SiWO5 (C2/c, #15); PBEsol; calculated widest gap near the Fermi level 2.541 eV; calculated gap between filled and empty levels 2.541 eV
RbNaHgF6 (P312, #149); r²SCAN; lattice constant a 5.833 Å; lattice constant c 5.912 Å; density 4.033 g/cm³; mean distance to the nearest neighbour 2.184 Å
L12 VIr3, silver substituting for vanadium, 1 in 8; HSE06; substitution energy 3.99 eV
LaAgSeTe (P2_1/c, #14), cobalt substituting for silver, 12.5% Co; PBEsol; net spin moment of the cell 2 μB; largest spin moment on one atom 1.627 μB
Hf3Zn3N (Fd-3m, #227), sulfur substituting for nitrogen, 1 in 4; r2SCAN+SOC; density of states within about 0.4 eV of the Fermi level 0.534 states/eV per atom
B2PSb (R3m, #160); r²SCAN; lattice constant a 3.475 Å; lattice constant c 34.05 Å
Cu3Au5In (Cm, #8); PET-MAD-S 1.6 (machine-learned potential); bulk modulus 115 GPa
Sc5Sb4S (I4/mmm), (110) surface, 11.4 Å film; HSE03; work function 3.95 eV
Nb4SnSe8(0 0 1) slab (F-43m, #216), 15.8 Å film; TASK; work function 4.34 eV
HfZrCS (R3m, #160); MACE-MPA-0 (machine-learned potential); bulk modulus 174 GPa
HfNi6Sb (P4/mmm, #123); r²SCAN; density of states within about 0.4 eV of the Fermi level 0.529 states/eV per atom
Ti2AgAl3 (Cmmm, #65); LDA (remark: doubtful: it includes the strain energy of another functional's geometry); formation energy -0.36 eV per atom
Cu2O3 (Fdd2, #43), zinc substituting for copper, 1 in 12; vdW-DF2 (remark: doubtful: it includes the strain energy of another functional's geometry); substitution energy -1.20 eV
Sr2Cu2SSeF2 (P4mm), Mg substituting for Cu, 1 in 8; r²SCAN; lattice constant a 4.038 Å; lattice constant c 8.960 Å; mean distance from the doped site to its 8 nearest neighbours 2.857 Å; change in volume per atom 4.555 %
LiAl4InS4Se4 (P-42m); PBEsol0 (remark: doubtful: it includes the strain energy of another functional's geometry); energy of mixing from LiIn5S4Se4 and LiAl5S4Se4 in the P-42m structure -9.091 meV/atom
SrIr4In6(0 0 1) slab (I-42m, #121), 15.0 Å film; MS0; density of states within about 0.2 eV of the Fermi level 0.711 states/eV per atom
Ti3PtSi4 (Pm, #6); vdW-DF; density of states within about 0.4 eV of the Fermi level 0.612 states/eV per atom
PdIn (Pm-3m), Sb substituting for Pd, 1 in 16; HSE06; substitution energy 3.07 eV
Au2CuPbTe4 (Fmm2, #42); HSE06; volume 31.1 Å³ per atom
LaFeO3 (Imma, #74), neutral iron-on-lanthanum antisite, 40-atom cell, from the pure elements; BEEF-vdW (remark: doubtful: it includes the strain energy of another functional's geometry); formation energy 7.79 eV
Cs2PdCl4 (P4/mmm, #123), rubidium substituting for cesium, 25% Rb; r²SCAN (remark: doubtful: the result may have an error that comes from the set-up or the analysis); calculated widest gap near the Fermi level 2.148 eV
CrMoAs2(0 1 0) slab (Pmc2_1, #26), 12.5 Å film; v2-sregTM; calculated band gap 0.00 eV
Nb3Cr3C (Fd-3m, #227), titanium substituting for chromium (6-fold site), 1 in 12; PBEsol; substitution energy 0.14 eV
Zr2CuS4 (I4_1/amd, #141), zinc substituting for copper, 1 in 4; PET-OMAD-S (machine-learned potential); substitution energy -0.12 eV